Simulation summary

Within RPBE//rev-vdW-DF2, the reaction CH2CO* → CHCO* + H* on Ru(10-11) is found to have an E<sub>a</sub> from the adsorbed reactant of 0.60 eV and an E<sub>TS</sub> relative to the gas-phase reactant of -0.90 eV.